* N replacing O near the interface of an amorphous Al2O3 layer on amorphous InGa3Zn2O8, 1.1 Å into the amorphous InGa3Zn2O8 from interface 1, at a site bonded to 2 Ga + 1 In, Fermi level at the VBM of amorphous InGa3Zn2O8, against N2 molecules and O2 molecules: HISS (remark: one site in one model; includes a wider rearrangement of the stack; not converged with the cell's size; an unsure charge correction; its depth differs with its charge; not checked against measurements) formation energy (charge +4) -6.13 eV
* BH2 adsorbed on a (211) rhodium surface already carrying 1.7 acetylacetonate groups per square nanometer, 1.78 nm² cell, acac: acetylacetonate: r2SCAN+rVV10//rev-vdW-DF2 (remark: the same calculation in rev-vdW-DF2 missed its lab check on clean surfaces; an adsorbed state may be short-lived; the slab's lower magnetic state isn't used) formation energy (against BH3(g) and H2(g)) -2.78 eV